DFT results

formula & system & method & remark & result \\
\hline
reaction Ru(C6H6)(chd)(g) + 17/2 CH3OH(g) → Ru(s) + 17/2 CO(g) + 12 CH4(g) & chd: 1,3-cyclohexadiene & rev-vdW-DF2 & this method missed its lab check, putting depositions too far uphill & E$_{elec}$(products) − E$_{elec}$(reactants) -0.35 eV; free energy change of the reaction at 200 °C, 1 bar of each gas -8.98 eV; free energy change of the reaction at 300 °C, 1 bar of each gas -10.52 eV; free energy change of the reaction at 400 °C, 1 bar of each gas -12.04 eV \\
(2×1)-reconstructed Si$_{0.5}$Ge$_{0.5}$(100) surface with each dimer atom terminated by one hydrogen atom & etch step (*Si)2(*SiH)GeH → the surface without it + GeH2(g) (GeH2 leaving, with its neighbour's H), at the Ge that starts bonded to H at 1.54, Si at 2.40, Si at 2.41 and Si at 2.44 Å, whose 2.41 Å bond breaks, whose 2.40 Å bond breaks, whose 2.44 Å bond breaks, 1.22 nm² cell & RPBE//r2SCAN+rVV10 & r2SCAN+rVV10 missed its lab check on barriers; for the first to leave a perfect terrace; one random arrangement of the alloy; other bonds change too; the products lie above the transition state; the saddle covers only part of the step & overall reaction barrier, taken as the greatest climb from any state to a later one on the energy profile including desorption 4.41 eV \\